DFT results

Task: estimate the RPBE on rescaled rev-vdW-DF2 geometries result for Ru(10$\bar{1}$1) with subsurface interstitial O (O coverage 15.1 atoms/nm² (10 per cell), most weakly bound atom at its most stable site 2.15–4.3 Å below the surface, the rest staying adsorbed) (remark: the same calculation in rev-vdW-DF2 missed its lab check on pure metals).
Answer: energy relative to O on the surface 2.32 eV

Task: estimate the transition-state theory with Eckart tunneling on PBE0-D3(BJ)//ωB97X-D3(BJ) result for the gas-phase ligand exchange Mo((CH3)3CN)2(N(CH3)2)2 + BH3 → MoH((CH3)3CN)2(N(CH3)2) + BH2N(CH3)2 (remark: not checked against measurements; in ωB97M-V at 300 °C it's limited by collisions, so only an upper bound; overstated, as the saddle lies below the reactants).
Answer: log10 of the rate constant in cm³ molecule⁻¹ s⁻¹ (100 °C, high-pressure limit) -9.2, log10 of the rate constant in cm³ molecule⁻¹ s⁻¹ (200 °C, high-pressure limit) -9.2, log10 of the rate constant in cm³ molecule⁻¹ s⁻¹ (300 °C, high-pressure limit) -9.1 and log10 of the rate constant in cm³ molecule⁻¹ s⁻¹ (400 °C, high-pressure limit) -9.1